First-principles data

Within r²SCAN+rVV10, the reaction Si2H6(g) → Si2H5* + H* (dissociative adsorption; Si2H5 goes to the P atom and H to the Si atom) at the two atoms of one dimer (bare Si and bare P) on clean Si(001) 2×1 (surface supercell of 2.36 nm²) is found to have a TS distance between the Si and P atoms that become bonded of 2.84 angstrom, a TS distance between the H and Si atoms that become bonded of 1.60 angstrom, a R(Si-H) in the transition-state geometry, bond broken of 1.74 angstrom and a lower bound on ν<sub>imag</sub> at the transition state of 148 1/cm. The reaction SiH4(g) → SiH3* + H* (dissociative adsorption; SiH3 goes to the P atom and H to the In atom) at the two atoms of one dimer (bare In and bare P) on clean InP(001)-2×4 with mixed dimers (2.77 nm² cell) was studied in r²SCAN+rVV10, where its TS distance between the Si and P atoms that become bonded equals 2.52 angstrom, its TS distance between the H and In atoms that become bonded equals 1.93 angstrom, its R(Si-H) in the transition-state geometry, bond broken equals 1.70 angstrom and its lower bound on ν<sub>imag</sub> at the transition state equals 342 1/cm.